DFT-r2SCAN run on V4SiSe8 (F-43m), (001) surface, 14.9 Å film finished: density of states within about 0.2 eV of the Fermi level = 0.125 states/eV per atom, spin polarisation near the Fermi level = -11.57 %, largest spin moment on one atom = 2.067 μB
DFT-HSE06 run on HfCo2Al5 (I4/mmm), (100) surface, 5.9 Å film finished: density of states within about 0.2 eV of the Fermi level = 0.521 states/eV per atom